We ran DFT-r2SCAN on cleavage along the (10-10) plane of SiO2 in P3121, trigonal (α-quartz, cleavage plane in a 0.61 Å gap between layers, leaving one Si-terminated and one O-terminated face) (remark: on a k-mesh that may miss the band edges) and found that its calculated band gap at a rigid opening of 0.15 Å is 6.25 eV, its calculated band gap at a rigid opening of 0.3 Å is 5.58 eV, its calculated band gap at a rigid opening of 0.45 Å is 4.72 eV, its calculated band gap at a rigid opening of 0.6 Å is 3.72 eV, its calculated band gap at a rigid opening of 0.72 Å is 2.86 eV and its calculated band gap at a rigid opening of 0.8 Å is 2.31 eV.
We ran r2SCAN+rVV10//rev-vdW-DF2 on H2(ads) → 2 H(ads) on Mo(110) covered with 3.6 PF3 nm⁻² (surface cell area 1.12 nm²) (remark: the same calculation in rev-vdW-DF2 missed its lab check on clean surfaces' barriers; the clean surface's value is doubtful; the top lies below the separated reactants or products) and found that its coverage-induced shift of the transition-state energy from its clean-surface value, both relative to the gas phase is -0.07 eV.
We ran r2SCAN molecular dynamics on the F primary knock-on atom (PKA) in AlF3 (176-atom α-AlF3 supercell at 0 K, knock-on atom bonded to 2 Al, direction [-0.81 -0.19 1 0.1], angle to nearest bond 79°, miss distance 0.8 Å at the F atom 3.3 Å ahead, single MD run after a 35.7 eV kick) and found that its time at which the potential energy reaches its maximum is 75.4 fs, its PKA displacement at the potential energy maximum is 2.59 Å, its Al–Al distance of closest approach in the simulation cell is 2.73 Å, its closest approach between any aluminum atom and any fluorine atom in the cell is 1.29 Å and its F–F distance of closest approach in the simulation cell is 1.28 Å.
We ran optB88-vdW//rev-vdW-DF2 on Ti(CH3)Cl3* dissociation to TiCl3* and CH3* on the Al-terminated Al3Ti(110) surface at a precoverage of 17.1 H nm⁻² (surface cell area 1.4 nm²) (remark: the same calculation in rev-vdW-DF2 missed its lab check on clean surfaces' barriers; the saddle has no imaginary mode on a rigid slab; the layer rearranges into a higher form than its reference, and a lower one may exist; the search may have missed a lower arrangement of the layer; any barrier to entering the layer is left out) and found that its transition-state energy relative to the gas-phase reactant is -0.96 eV.
We ran DFT-HSE06 on the Au_i defect in ScAl7N8 in Cm, monoclinic (atomically ordered alloy) (remark: a lower state may be missing; spin-orbit coupling matters here, and is left out; less sure for a partly filled d or f shell; the host's gap may be too narrow; this method missed its lab check) and found that its (−/+) CTL above the VBM is 3.94 eV and its (−/+) CTL below the CBM is 1.40 eV.
We ran HSE06-D3(BJ)//r2SCAN+rVV10 on the reaction SiCl3* → SiCl2* + Cl* (further dissociation; following Si2Cl6 → SiCl3* + SiCl3*; the grafted Si is bonded to one Si of the surface; SiCl3 = trichlorosilyl) on bare Si(100) with asymmetric dimers in a p(2×2) arrangement (1.18 nm² surface cell) (remark: not checked against measurements) and found that its ΔrE is -0.38 eV and its reaction energy to the product at the most stable site found is -0.85 eV.
We ran RPBE on rescaled r2SCAN geometries on the Al-F complex (substitutional Al and off-center substitutional F on two Ru sites) in Ru in P63/mmc, hexagonal (supercell of 96 sites, pair distance 3.60 Å, ideal sites 4.27 Å apart, 3 shared host neighbours, F with 3 neighbouring Ru) (remark: the same calculation in r2SCAN missed its lab check on indium's pairs in Cu and Ag; may include binding to the vacancy beside F; the interaction reaches far, so further shells and periodic images may matter) and found that its E_bind (> 0 attractive, < 0 repulsive) is -0.105 eV.
When the Cd_Ga defect in monoclinic Ga2O3 (q = -1 defects on Ga(oct) sites at 1E20/cm³, excl. free-carrier scattering) is calculated with PBEsol (partly with r2SCAN force constants) + T-matrix and Boltzmann transport (remark: the same calculation in r2SCAN missed its lab check on dopants that give free carriers), the mode-averaged phonon scattering rate at 1.5 THz due solely to defect-induced mass disorder is 0.22 ns⁻¹, the mode-averaged phonon scattering rate at 2 THz due solely to defect-induced mass disorder is 1.0 ns⁻¹, the mode-averaged phonon scattering rate at 3 THz due solely to defect-induced mass disorder is 10 ns⁻¹, the mode-averaged phonon scattering rate at 4 THz due solely to defect-induced mass disorder is 21 ns⁻¹ and the mode-averaged phonon scattering rate at 6 THz due solely to defect-induced mass disorder is 9.5 ns⁻¹.